According to r2SCAN-D4/SMD//B3LYP-D4, the transformation of Si(NH2)2(SiH3)(NHSiH3) plus H2O into SiH3(NH2) plus Si(OH)(NH2)2(SiH3) under aqueous conditions (undissociated molecules at 1 mol/L in pure water, no explicit solvent) (remark: checked against only a few measurements) has a reaction free energy at 25 °C of -43.4 kJ/mol.

According to DLPNO-CCSD(T)/CBS//B3LYP-D4 plus ωB97M-V/SMD solvation, the transformation of CH3C(O)OOH plus GeH(GeH3)3 into CH3COOH plus Ge(OH)(GeH3)3 under aqueous conditions (undissociated molecules at 1 mol/L in pure water, no explicit solvent) (remark: checked against only a few measurements) has a reaction free energy at 25 °C of -358.4 kJ/mol.

According to ωB97M-V/C-PCM//B3LYP-D4, the aqueous reaction H3PO4 + Si(OH)3(NHSi(OH)3) → Si(OH)3(NH2) + Si(OH)3(OP(O)(OH)2) (undissociated molecules at 1 mol/L in pure water, no explicit solvent) (remark: checked against only a few measurements) has a reaction free energy at 25 °C of -38.4 kJ/mol.

According to PBE0-D3(BJ)/SMD//B3LYP-D4, the aqueous reaction H2O2 + GeH(OH)(GeH3)2 → H2O + GeH(OH)(GeH3)(OGeH3) (undissociated molecules at 1 mol/L in pure water, no explicit solvent) (remark: checked against only a few measurements) has a reaction free energy at 25 °C of -350.6 kJ/mol.